Calculated properties

When YbIn₂Se₄ (Cccm, #66) is calculated with r²SCAN, the average screening contribution to the Se 3d5/2 shift is 0.35 eV.

When ordered Zr₀.₅Ti₀.₅Se₂ (P2/m, #10) is calculated with r²SCAN, the average screening contribution to the Se 3d5/2 shift is 0.15 eV.

We ran r²SCAN on β-Se₂Br₂ and found that its average screening contribution to the Se 3d5/2 shift is 0.85 eV.